Computed values

[r2SCAN+SOC] ZrTaIr2 (space group P4/mmm), neutral Zr_Ta defect, relative to the pure elements, supercell of 32 atoms (remark: doubtful: it includes the strain energy of another functional's geometry): energy of formation = -0.23 eV
[r2SCAN+D3(BJ)] NbW3S8 (space group R-3m): density = 6.783 g/cm^3, mean nearest-neighbour distance = 2.422 Å, a-axis length = 6.469 Å, c lattice constant = 18.26 Å, average distance d_avg from Nb to the 6 nearest atoms = 2.455 Å, average distance d_avg from W to the 6 nearest atoms = 2.419 Å
[HISS] (110) SrYO surface (space group C2/m), 7.8-Å-thick slab: calculated bandgap = 0.00 eV
[HSE06] Cd8S5SeTe2 (space group Pmm2), neutral Te vacancy, 32-atom cell: calculated width of the largest electronic gap close to EF = 1.575 eV, calculated gap between the highest occupied and lowest unoccupied levels = 1.575 eV
[HSE06] (001) GdPd2Si surface (space group Pnma), 8.3-Å-thick slab: magnetic moment per atom = 1.81 μB per atom
[SevenNet-0 (machine-learned potential)] MgYHgTl (space group F-43m): isotropic shear modulus μ (Hill approximation) = 9.39 GPa, Young's modulus (Voigt–Reuss–Hill average) = 26.54 GPa, c11 = 59.05 GPa, c12 = 47.15 GPa, c44 = 12.74 GPa, νH = 0.413
[PBEsol] YMnCo4 (space group F-43m), Re_Mn defect, site fraction 1/4 (remark: doubtful): total spin moment ms of the cell = 33.19 μB
[rVV10+SOC] RuFeSi (space group Cmcm), (100) surface, 5.7 Å film: work function Φ = 5.03 eV